DFT results

Calculations on TiFePd2 (I4/mmm) with LDA yield a formation energy of -0.42 eV/atom. Calculations on TiNbCo5Ni (Pmm2) with MS1 (remark: doubtful) yield a magnetic moment of 0.45 μB/atom. With PBEsol, we obtain for Pb4SSe3 (Cmmm) a lowest optical phonon at the zone centre (negative if imaginary) of 23.96 cm⁻¹. With PET-OMat-S (machine-learned potential), we obtain for Zn4GeTeSe4 (I4/m) (remark: without LO-TO splitting) a highest zone-center phonon of 170 cm-1.